| formula | symmetry | case | functional | longest distance from F to its first shell of neighbours [Å] | strain normal to the (001) plane [%] |
|---|---|---|---|---|---|
| Nb₂SbO₇F | Cmmm | -1.5% biaxial strain parallel to (001) | DFT-HSE06 | 2.061 | 0.235 |